DFT results

Ta2NbW5 (I4/mmm) was studied in PBEsol, where its c33 equals 453.8 GPa, its c44 equals 107.6 GPa, its Poisson's ratio from the Hill-averaged bulk and shear moduli equals 0.314, its vL (polycrystal) equals 4.977 km s⁻¹, its aggregate shear-wave velocity VS equals 2.594 km s⁻¹ and its θD from the mean sound velocity equals 341.0 K.
Within PET-MAD-S 1.6 (machine-learned potential), Te-site P (PTe) (site 2 of 2) in Sn6S2SeTe3 (C2/m) (1 in 9) (remark: doubtful: the cells may differ in a second way, such as a distortion that only some of them made, so their differences needn't come from the stated change) is found to have an energy of substitution of 0.53 eV.